Computed values

Q: What does optB86b-vdW give for W6Ge2P (space group #189) (remark: doubtful: it includes the strain energy of another functional's geometry)?
A: The heat of formation is 0.1 eV atom⁻¹.

Task: estimate the GGA-PBEsol result for Mg2TiSnO6 (space group #146).
Answer: heat of formation -2.6 eV atom⁻¹

Task: estimate the r²SCAN result for LuPt2Al3 (space group P6/mmm).
Answer: heat of formation -1.1 eV atom⁻¹

Q: What does GGA-PBEsol give for Sr2Al2Si2P3N3 (space group #1)?
A: The heat of formation is -0.9 eV atom⁻¹.